With vdW-DF3-opt2, we obtain for half-Heusler ZrPtPb a volume of 22.4 Å³ per atom.
Calculations on HgTl$_{2}$PbBr$_{4}$ [C2/m] (-0.5% biaxial strain in the (100) plane) with SevenNet-l3i5 (machine-learned potential) (remark: doubtful: it relaxed to a cell whose proportions differ from the given one's by over 8%) yield a volume of 38.6 Å³ per atom.
Calculations on Au7Ge [Fm-3m] with OFR2 yield a volume of 17.3 Å³ per atom.
Calculations on KMgBi [P4/nmm] with DFT-PBEsol yield a volume of 33.0 Å³ per atom.